{"formula": "Cs2NaCr3F12", "sg": "R-3m", "xc": "DFT (r2SCAN)", "net magnetization [Bohr magnetons per atom]": 0.50}
{"formula": "tetragonal Mg2CdZnO4", "sg": "P4/mmm", "xc": "PBE+D3(BJ)", "theoretical lowest direct band-gap energy E_dir [eV]": 2.218}